Computed values

According to RPA@r2SCAN, Ga2NP (P-4m2, #115) has a formation energy per atom of -0.38 eV/atom. According to HSE06, RuInTlH6 (P312, #149) (remark: without LO-TO splitting) has a highest phonon wavenumber at q = 0 (without LO–TO splitting) of 1874 cm-1. At the r2SCAN level, indium phosphate (I-4, #82) (remark: without LO-TO splitting) shows a highest phonon wavenumber at q = 0 (without LO–TO splitting) of 1036 cm-1. At the PBEsol level, NaAsTe2 (R-3m, #166) shows a formation energy per atom of -0.35 eV/atom.